First-principles data

* MgZnSnSe4 [I-4]: r²SCAN+rVV10 and r²SCAN elastic constant (C11) 50.9 GPa, elastic constant (C12) 29.8 GPa, elastic constant (C13) 29.9 GPa, elastic constant (C33) 53.6 GPa, elastic constant (C44) 28.0 GPa, elastic constant (C66) 29.3 GPa
* AgAl5Se8 [P-42m]: r²SCAN+rVV10 and r²SCAN elastic constant (C11) 68.0 GPa, elastic constant (C12) 44.4 GPa, elastic constant (C13) 27.9 GPa, elastic constant (C33) 49.8 GPa, elastic constant (C44) 17.4 GPa, elastic constant (C66) 42.4 GPa